Calculations on the C-H pair (C_i–H_i) in diamond cubic Si (charge 0, spin 1/2, about C1 symmetry) with r2SCAN on HSE06 geometries yield a N↑ − N↓ summed over all C atoms of 0.02 electrons, a N↑ − N↓ summed over all H atoms of 0.00 electrons and a N↑ − N↓ summed over all Si atoms of 0.98 electrons. With DD-PBE0 on HSE06 geometries, we obtain for the vacancy-H pair (V_Si–H_i) in 3C-SiC (3C polytype, charge 0, spin 3/2, about C3v symmetry) (remark: a state with opposed spins is lower; not HSE06's ground state) a N↑ − N↓ summed over all C atoms of 2.74 electrons, a N↑ − N↓ summed over all H atoms of 0.10 electrons and a N↑ − N↓ summed over all Si atoms of 0.17 electrons. Calculations on a C interstitial defect (C_i) in α-quartz SiO2 (charge -1, spin 1/2, about C1 symmetry) with PBEsol on HSE06 geometries yield a N↑ − N↓ summed over all C atoms of 0.57 electrons, a N↑ − N↓ summed over all O atoms of 0.34 electrons and a N↑ − N↓ summed over all Si atoms of 0.10 electrons. Calculations on the C-H pair (C_O–H_i) in baddeleyite-type HfO2 (charge 0, spin 1/2, on the O site with 3 Hf at a mean 2.08 Å, about C1 symmetry) with PBEsol on HSE06 geometries (remark: this charge is never the stable one) yield a N↑ − N↓ summed over all C atoms of 0.63 electrons, a N↑ − N↓ summed over all H atoms of 0.06 electrons, a N↑ − N↓ summed over all Hf atoms of 0.09 electrons and a N↑ − N↓ summed over all O atoms of 0.22 electrons. With PBEsol on HSE06 geometries, we obtain for substitutional C on the O site (C_O) in periclase (MgO) (charge +2, spin 1, about C2v symmetry) (remark: this charge is never the stable one) a N↑ − N↓ summed over all C atoms of 1.24 electrons, a N↑ − N↓ summed over all Mg atoms of 0.24 electrons and a N↑ − N↓ summed over all O atoms of 0.51 electrons. Calculations on the C-H pair (C_Si–H_i) in zinc-blende SiGe (an ordered alloy, charge 0, spin 1/2, about C3v symmetry) with r2SCAN on HSE06 geometries yield a N↑ − N↓ summed over all C atoms of 0.07 electrons, a N↑ − N↓ summed over all Ge atoms of 0.61 electrons, a N↑ − N↓ summed over all H atoms of 0.12 electrons and a N↑ − N↓ summed over all Si atoms of 0.20 electrons. With r2SCAN on HSE06 geometries, we obtain for the C-O pair (C_N–O_i) in β-Si3N4 (charge 0, spin 1/2, on the N site with 3 Si at a mean 1.74 Å, about Cs symmetry) a N↑ − N↓ summed over all C atoms of 0.13 electrons, a N↑ − N↓ summed over all N atoms of 0.12 electrons, a N↑ − N↓ summed over all O atoms of 0.63 electrons and a N↑ − N↓ summed over all Si atoms of 0.11 electrons. With r2SCAN on HSE06 geometries, we obtain for a substitutional N dopant (N_C) in C (Fd-3m) (charge 0, spin 1/2, about C3v symmetry) a N↑ − N↓ summed over all C atoms of 0.83 electrons and a N↑ − N↓ summed over all N atoms of 0.17 electrons. With HSE06, we obtain for the C-vacancy pair (C_O–V_O) in hafnium zirconium oxide (HfZrO4) (Pc) (polar orthorhombic phase, Hf and Zr in alternate (001) planes, charge -1, spin 1/2, on the O site with 1 Hf and 2 Zr at a mean 2.11 Å and the O site with 2 Hf and 2 Zr at a mean 2.19 Å, about C1 symmetry) (remark: this charge is never the stable one) a N↑ − N↓ summed over all C atoms of 0.06 electrons, a N↑ − N↓ summed over all Hf atoms of 0.17 electrons, a N↑ − N↓ summed over all O atoms of 0.28 electrons and a N↑ − N↓ summed over all Zr atoms of 0.48 electrons. With r2SCAN on HSE06 geometries, we obtain for C on La's site in hexagonal La2O3 (P-3m1) (charge +3, spin 1, about C1 symmetry) (remark: a lower, rearranged state exists; not fully relaxed) a N↑ − N↓ summed over all C atoms of 0.00 electrons, a N↑ − N↓ summed over all La atoms of -0.01 electrons and a N↑ − N↓ summed over all O atoms of 2.01 electrons. Calculations on the C-N pair (C_O–N_O) in β-Ga2O3 (C2/m) (charge 0, spin 1/2, on the O site with 3 Ga at a mean 1.87 Å and the O site with 3 Ga at a mean 1.87 Å, about Cs symmetry) with r2SCAN on HSE06 geometries (remark: this charge is never the stable one) yield a N↑ − N↓ summed over all C atoms of 0.49 electrons, a N↑ − N↓ summed over all Ga atoms of 0.20 electrons, a N↑ − N↓ summed over all N atoms of 0.14 electrons and a N↑ − N↓ summed over all O atoms of 0.17 electrons. With HSE06, we obtain for substitutional C on the N site (C_N) in sinoite (Si2N2O) (charge 0, spin 1/2, about C1 symmetry) a N↑ − N↓ summed over all C atoms of 0.80 electrons, a N↑ − N↓ summed over all N atoms of 0.08 electrons, a N↑ − N↓ summed over all O atoms of 0.06 electrons and a N↑ − N↓ summed over all Si atoms of 0.06 electrons.